Calculated properties

Calculations on RP-structured Sr<sub>5</sub>Ti<sub>4</sub>O<sub>13</sub> ((001) film at -0.5% biaxial strain, space group Ccce) with r2SCAN+rVV10 (remark: not checked against measurements) yield a mean bond distance around Sr of 2.704 Å, a min. Sr bond length of 2.478 Å, an effective co-ordination number of strontium of 10.5, a largest deviation of Sr from its ideal lattice site of 0.02 Å, a mean bond distance around Ti of 1.947 Å and a min. Ti bond length of 1.937 Å.
Calculations on the perovskite polymorph of SrTiO<sub>3</sub> ((001) film at -2% biaxial strain, space group I4cm) with r2SCAN+rVV10 (remark: not checked against measurements) yield a mean bond distance around Sr of 2.701 Å, a min. Sr bond length of 2.558 Å, an effective co-ordination number of strontium of 11.0, a largest deviation of Sr from its ideal lattice site of 0.07 Å, a mean bond distance around Ti of 1.933 Å and a min. Ti bond length of 1.879 Å.
With r2SCAN+rVV10, we obtain for a (001) superlattice of perovskite SrTiO3 and CaTiO3 (1 and 1 cation planes in turn, stress-free, space group Pmc21) (remark: not checked against measurements) a mean bond distance around Sr of 2.661 Å, a min. Sr bond length of 2.480 Å, an effective co-ordination number of strontium of 9.8, a largest deviation of Sr from its ideal lattice site of 0.04 Å, a mean bond distance around Ca of 2.540 Å and a min. Ca bond length of 2.406 Å.
Calculations on perovskite SrTiO3 with 1 Ge for Ti in 8 formula units (stress-free, space group R-3) with r2SCAN+rVV10 (remark: not checked against measurements; its symmetry isn't settled) yield a mean bond distance around Sr of 2.739 Å, a min. Sr bond length of 2.652 Å, an effective co-ordination number of strontium of 11.8, a largest deviation of Sr from its ideal lattice site of 0.02 Å, a mean bond distance around Ti of 1.948 Å and a min. Ti bond length of 1.940 Å.
Calculations on perovskite-type SrTiO<sub>3</sub> in which zirconium replaces 1 of the titanium atoms in 4 formula units ((111) film clamped to the lattice of SrRuO3, space group P1) with r2SCAN+rVV10 (remark: not checked against measurements; for one orientation of the dopants) yield a mean bond distance around Sr of 2.717 Å, a min. Sr bond length of 2.521 Å, an effective co-ordination number of strontium of 10.5, a largest deviation of Sr from its ideal lattice site of 0.11 Å, a mean bond distance around Zr of 2.061 Å and a min. Zr bond length of 2.050 Å.
With r2SCAN+rVV10, we obtain for perovskite SrTiO3 with 1 Hf for Ti in 4 formula units ((111) film clamped to the lattice of SrRuO3, space group P1) (remark: not checked against measurements; for one orientation of the dopants) a mean bond distance around Sr of 2.722 Å, a min. Sr bond length of 2.530 Å, an effective co-ordination number of strontium of 10.7, a largest deviation of Sr from its ideal lattice site of 0.10 Å, a mean bond distance around Hf of 2.049 Å and a min. Hf bond length of 2.039 Å.
With r2SCAN+rVV10, we obtain for SrHfO<sub>3</sub> perovskite (1 Sr_Hf + 1 O vacancy per 8 f.u.) (lowest arrangement found, stress-free, space group P1) (remark: not checked against measurements) a mean bond distance around Sr of 2.614 Å, a min. Sr bond length of 2.297 Å, an effective co-ordination number of strontium of 7, a largest deviation of Sr from its ideal lattice site of 0.34 Å, a mean bond distance around Hf of 2.075 Å and a min. Hf bond length of 1.883 Å.
Calculations on RP-structured Sr<sub>3</sub>Sn<sub>2</sub>O<sub>7</sub> (stress-free, space group Cmc21) with r2SCAN+rVV10 (remark: not checked against measurements) yield a mean bond distance around Sr of 2.643 Å, a min. Sr bond length of 2.422 Å, an effective co-ordination number of strontium of 7.4, a largest deviation of Sr from its ideal lattice site of 0.15 Å, a mean bond distance around Sn of 2.054 Å and a min. Sn bond length of 2.045 Å.
Calculations on Ruddlesden-Popper Sr2TiO4 ((001) film at +1% biaxial strain, space group I4/mmm) with r2SCAN+rVV10 (remark: not checked against measurements) yield a mean bond distance around Sr of 2.667 Å, a min. Sr bond length of 2.458 Å, an effective co-ordination number of strontium of 8.6, a largest deviation of Sr from its ideal lattice site of 0.03 Å, a mean bond distance around Ti of 1.963 Å and a min. Ti bond length of 1.957 Å.
With r2SCAN+rVV10, we obtain for a perovskite SrHfO<sub>3</sub> supercell of 8 formula units with 1 Hf replaced by Sc and another 1 by Ta (lowest arrangement found, stress-free, space group P-1) (remark: not checked against measurements) a mean bond distance around Sr of 2.692 Å, a min. Sr bond length of 2.498 Å, an effective co-ordination number of strontium of 8.4, a largest deviation of Sr from its ideal lattice site of 0.18 Å, a mean bond distance around Hf of 2.075 Å and a min. Hf bond length of 2.054 Å.
Calculations on perovskite-type SrTiO<sub>3</sub> in which magnesium replaces 1 of the strontium atoms in 8 formula units (stress-free, space group Amm2) with r2SCAN+rVV10 (remark: not checked against measurements) yield a mean bond distance around Sr of 2.701 Å, a min. Sr bond length of 2.466 Å, an effective co-ordination number of strontium of 10.6, a largest deviation of Sr from its ideal lattice site of 0.19 Å, a mean bond distance around Mg of 2.096 Å and a min. Mg bond length of 2.090 Å.
With r2SCAN+rVV10, we obtain for RP-structured Sr<sub>3</sub>Zr<sub>2</sub>O<sub>7</sub> ((001) film at 0% biaxial strain, space group Cmc21) (remark: not checked against measurements) a mean bond distance around Sr of 2.618 Å, a min. Sr bond length of 2.432 Å, an effective co-ordination number of strontium of 6.6, a largest deviation of Sr from its ideal lattice site of 0.22 Å, a mean bond distance around Zr of 2.096 Å and a min. Zr bond length of 2.084 Å.